Computed values

An O atom (bonded to 3 In and 1 Zn; 2.72 Å from the defect) at an O vacancy holding two H (charge +2; as one H on metal and a hydroxyl; the missing O was bonded to 3 In and 1 Ga; nearest metals In at 2.1 Å, In at 2.2 Å, Ga at 2.3 Å, In at 2.4 Å and Ga at 3.4 Å) in a-InGaZnO₄ was studied in r2SCAN (remark: not checked against measurements; a learned potential made the glass; without the cell's charged background, about 0.2 eV higher per unit of positive charge; with the core hole its sign may differ), where its initial-state O 1s binding-energy shift (relative to its element's mean in the defect-free film) equals -0.20 eV and its initial-state O 1s binding-energy shift (relative to the same atom without the defect) equals 0.30 eV.